Computed values

We ran r2SCAN on NdMnSbO (space group P4/nmm) (at 600 K) and found that its intragranular κ_lat along the a axis (grain size 100 nm) is 2.9 W/m·K, its lattice thermal conductivity κL of an individual 100 nm crystallite along the b axis is 2.9 W/m·K and its lattice contribution to the thermal conductivity along c within one grain of size 100 nm is 0.99 W/m·K.